Computed values

AlN, interstitial chromium, q = +3, 3 unpaired spins
functional: PBEsol
distance from Cr to N (the nearest N): 1.93 Å
stretching force constant between Cr and N (the nearest N): 10.6 eV/Å²
distance from Cr to N (the 2nd to 3rd nearest N): 2.06 Å
stretching force constant between Cr and N (the 2nd to 3rd nearest N): 4.2 eV/Å²
distance from Cr to N (the 4th to 5th nearest N): 2.16 Å
stretching force constant between Cr and N (the 4th to 5th nearest N): 1.3 eV/Å²